Calculated properties

When a-Hf18Si10.7Zr4.7O66.7 is calculated with r2SCAN (remark: a learned potential made the glass), the static dielectric constant is 14.534.

When amorphous Sn75Zn14In11 oxide is calculated with r2SCAN+rVV10 (remark: a learned potential made the glass; this method failed its lab check; its conductivities tend to be low), the Allen-Feldman thermal conductivity at 300 K is 0.829 W/(m K) and the thermal diffusivity at 300 K is 0.330 mm²/s.

When amorphous Si75P18Al7 oxide is calculated with r2SCAN with HSE06's shift (remark: a learned potential made the glass), the calculated Tauc gap is 7.761 eV and the refractive index at 633 nm is 1.476.

We ran r2SCAN+rVV10 on amorphous Ge26S58Te16 (remark: a learned potential made the glass; this method failed its lab check; its conductivities tend to be low) and found that its Allen-Feldman thermal conductivity at 300 K is 0.170 W/(m K) and its thermal diffusivity at 300 K is 0.134 mm²/s.